Computed values

shorted thin-film capacitor of wurtzite-structured ZnO(0001) with N-terminated TaN(111) as top and bottom electrodes, thickness: 8 cation planes, electrodes: TaN (B1) strained to the film, model: abrupt single-domain, plane numbering: along P
functional: r2SCAN+rVV10
remark: not checked against measurements; an electrode reconstructed
avg. cation Bader charge, cation plane no. 7: 1.27 e
avg. cation Bader charge, cation plane no. 8: 1.24 e

AlHMe2 adsorbed on Si(100)-(2×1), with one H on each dimer atom, coverage 0.85 per nm², reacted: 1 of its H on 1 Si, its Al on 1 Si, inserted into a surface bond, and in the surface 1 Si-Si bond opened
functional: RPBE-D3//r2SCAN+rVV10
remark: not checked against measurements; counts from the monomer, though the vapour can be largely dimers; other products may be lower
ΔE_ads, reactive, from the gas phase (exothermic < 0): -0.77 eV

180° polarization domain wall on (10-10) in wurtzite-structure Al₀.₈₃₃Mg₀.₁₁₁Ta₀.₀₅₆N, zigzag-type IDB*, one random solid-solution snapshot, N = 216 sites
functional: r2SCAN+rVV10
remark: not checked against measurements
domain wall energy density: 228 mJ/m²
average Peierls-type barrier for one-step motion of a flat domain wall: 374 mJ/m²

gas-phase reaction SeMe(SH) → SeMe + SH
functional: a collision-limit estimate on CCSD(T)//PBE0-D3(BJ)
remark: not checked against measurements
upper-bound log10 k(p→∞) at 200 °C, with k in s⁻¹: -8.8
upper-bound log10 k(p→∞) at 300 °C, with k in s⁻¹: -4.3
upper-bound log10 k(p→∞) at 400 °C, with k in s⁻¹: -1.2

O vacancy near the interface of SiO₂-on-Si(001) (structure model 2), 0.3 Å into the amorphous SiO2 from interface 1, total charge 0, reaction: Si-Si + H2O → Si-OH + H-Si
functional: DFT-r2SCAN
remark: one path at one site in one model; the bonds that change differ from those named; not checked against measurements
energy of the initial state with respect to the neutral site plus free H₂O: -0.50 eV
energy of the transition state with respect to the neutral site plus free H₂O: -0.29 eV
relative energy of the final state (zero: separated neutral site and H₂O gas molecule): -2.14 eV

the aqueous equilibrium [TaF3(OH)2(H2O)] ⇌ [TaOF3(OH)(H2O)]⁻ + H⁺
functional: ωB97M-V/SMD//B3LYP-D4 with no outer waters and a literature proton hydration energy
remark: this method missed its lab check; the method's mean absolute error on like measurements is 4.1 log units
acidity constant pK_a at 25 °C: -1.9
standard free energy of reaction (ΔG°_r, 25 °C): -10.7 kJ/mol

Si-terminated fluorite CoSi2(100) with one adsorbed O atom per cell, 113 Å² surface cell
functional: DFT-r2SCAN
remark: the bare face reconstructs in this cell
mean Si-O bond length between added atoms and substrate: 1.68 Å

isolated slab with 6 metal-atom layers built from bulk non-polar Pbcn Hf₀.₅Zr₀.₅O₂ in the (100) orientation, Miller indices referred to a 4.9 × 5.7 × 5.2 Å cell, alternating Hf and Zr planes, 1 H₂O adsorbed per 30 Å² cell on each surface
functional: one-shot HSE06 on r2SCAN+rVV10 orbitals and geometries
remark: not checked against measurements; sensitive to the arrangement of H; the k-mesh can miss a band edge
ionisation energy I (mean of top and bottom faces): 7.58 eV
EA (average of both surfaces): 2.00 eV
computed electronic band gap (counting any surface states): 5.58 eV